| formula | symmetry | case | theory | result |
|---|---|---|---|---|
| SmCo4Sn6 | I-42m | (001) surface | r2SCAN | H2O adsorption energy ΔE_ads in the molecular state from r2SCAN -0.78 eV |
| (11-22) hexagonal Zr5Sn3S surface | P6_3/mcm | - | the study of adsorption in HSE06 (starting from r²SCAN's structures) | E_ad of H using HSE06 -1.22 eV; E_ad of N using HSE06 -2.43 eV; ΔΔE_ads(H − N) from HSE06 hybrid DFT 1.22 eV |
| tetragonal Sr3GeO5 | I4/mcm | - | r2SCAN | shear modulus of elasticity 53 GPa; Young's modulus 133 GPa |
| orthorhombic CuCdAlS3 | C222_1 | - | r2SCAN | effective hole mass m_h* along the direction of largest mass 2.99 mₑ; splitting between the top two valence bands at the VBM 0.39 eV; smallest separation ΔE_min to the next band for near-edge hole states 0.05 eV; depth of the highest opposite-spin valence state below the valence band maximum 0.00 eV |
| monoclinic Ba(C2H2O4)(C2O4)·2H2O | C2/c | - | PBE0 | magnetization M 0.00 μ_B/atom |
| orthorhombic Fe2WO6 | Pbcn | double counting: following, kelvin: 600 | PBEsol+DMFT at 600 K | spectral weight on magnetic ions normalised to the total at the poorer edge of the DMFT energy gap, assigned 0 if there is no gap or a broad band sets it 4 % |
| CrUSe4 | P21/m | - | r²SCAN+rVV10 | volumetric mass density 6.83 g cm⁻³; decomposition energy (negative if stable) 104 meV per atom; atomisation energy per atom 4.46 eV atom⁻¹; DOS at the Fermi level 0.40 per eV per atom |
| layered LiNbO2 | - | - | HSE06 | theoretical smallest direct band-gap energy E_g,dir 2.40 eV; theoretical E_g (with SOC) 2.34 eV |
| (001) monoclinic Ni2InGe surface | P2_1/m | no spin | r2SCAN | workfunction 3.77 eV |
| (0001) trigonal Li2MnN2 surface | P-3m1 | - | r2SCAN | VBM depth below vacuum 2.28 eV |
| orthorhombic Zn3Te2Se | Imm2 | - | HSE06 | theoretical band gap 2.06 eV |
| hexagonal LaVGe3 | P6_3/mmc | - | r²SCAN+rVV10 | shear modulus of elasticity 71 GPa; Young's modulus 170 GPa |